* Al vacancy on the Al-terminated C15-Al₂Lu(111) surface, unreconstructed surface, lowest-energy termination: DFT (PBEsol) (remark: the same calculation in r2SCAN missed its lab check on pure metals' adatoms) barrier height for migration 0.66 eV, activation energy Q for diffusion, formation plus migration, at exact stoichiometry and 300 °C 1.66 eV
* amorphous SiBCN network in which 8% of the atoms are hydrogen (simulation cell Si₂₈B₂₄N₅₄C₈H₁₀), reaction B-N + H2 → B-H + H-N of one molecule with one B-N bond, avg. over 3 typical bond sites: rev-vdW-DF2 on r2SCAN+rVV10 geometries (remark: the same calculation in r2SCAN+rVV10 missed its lab check on reaction energies; the glass is a bond-switching model; this glass's gap and easiest reactions may be those of defects; at some sites the attacked bond doesn't fully break) ΔrE relative to the infinitely separated molecule and glass, negative if exoergic 0.30 eV
* Mo(C₆H₆)₂ adsorbed on TiN(111) terminated by a complete O layer on the sites of the next N layer, molecular adsorption, coverage 1.08 nm⁻²: vdW-DF2 (remark: not checked against measurements; an idealized termination) adsorption energy, negative when adsorption is favourable -1.34 eV
* an isolated pair of neutral F and Ta atoms, lowest electronic state found, classical scattering by the repulsive part of the potential, by centre-of-mass energy: scalar-relativistic PBE0 (remark: not checked against measurements) transport cross section at 100 eV 2.89 Å², transport cross section at 300 eV 1.81 Å², transport cross section at 1000 eV 0.963 Å², transport cross section at 3000 eV 0.475 Å²
* Rh ad-cluster of 5 atoms on Ta(110), most stable three-dimensional or standing geometry: r2SCAN+rVV10 shortest Rh-Rh distance in the cluster 2.54 Å, nearest-neighbor distance to a surface Ta atom 2.44 Å, net atomic charge summed over the cluster, Bader method -3.16 e, net spin magnetisation of the cluster by Hirshfeld partitioning 0.0 μB, adhesion energy from a single-point free-cluster reference at the supported geometry (positive if bound) 18.78 eV
* polar orthorhombic (Pca21) ZrO₂ with Lu on 6.25% of the cation sites and Ta on 6.25% of the cation sites, cell and ions relaxed to zero stress, single Zr₂₈Lu₂Ta₂O₆₄ SQS cell: DFT (PBEsol) εr^S (static, mean) 26.4, clamped static relative permittivity along a (long axis) 22.8, b-axis static k value at fixed strain 29.2, clamped static relative permittivity along the polar axis c 27.2
* amorphous Ga-Zn oxide (Ga:Zn = 1:2), Zn atom (bonded to 4 O; 3.82 Å from the defect) at interstitial H (charge +1; as a hydroxyl; nearest metals Ga at 2.4 Å, Zn at 2.4 Å, Zn at 2.4 Å, Zn at 2.7 Å and Zn at 2.9 Å): r2SCAN meta-GGA (remark: such values missed their lab check; a learned potential made the glass; includes a lasting rearrangement of the glass) ⁶⁷Zn C_Q 30.0 MHz, asymmetry parameter η of the electric field gradient tensor 0.34
* Si(100)-(2×1):H with one H per dimer atom, bis(cyclopentadienyl)dimethylhafnium adsorbed, simulation cell cross-section 1.18 nm²: r2SCAN+rVV10 nearest-neighbor distance from the molecule's Hf to surface H 3.29 Å